Calculations on the Sc2Co3Ga(10-10) surface (space group P6_3/mmc) (4.3 Å film) with r2SCAN+rVV10 yield a net magnetic moment μ of 0.68 μ_B/atom.

With DFT-PBEsol, we obtain for Ni4Fe4CoPd5 (space group Pm) a net magnetic moment μ of 1.21 μ_B/atom.

Calculations on RhAg2F8 (space group C2/m) with DFT-PBEsol yield a net magnetic moment μ of 0.14 μ_B/atom.

With DFT-PBEsol, we obtain for IrPtCo6Ni2 (space group Pm) a net magnetic moment μ of 1.22 μ_B/atom.

With DFT (LDA), we obtain for the NiAu(001) surface (space group P4/nmm) (20.8 Å film) a net magnetic moment μ of 0.21 μ_B/atom.

Calculations on MnPd4Cu4 (space group I4/mmm) with DFT-PBEsol yield a net magnetic moment μ of 0.48 μ_B/atom.

With r2SCAN+rVV10, we obtain for the Sc5CoAg4(110) surface (space group P4/mmm) (9.2 Å film) a net magnetic moment μ of 0.02 μ_B/atom.

Calculations on Ta2Mn7FeCd2 (space group Pm) with hybrid DFT (HSE06) yield a net magnetic moment μ of 1.64 μ_B/atom.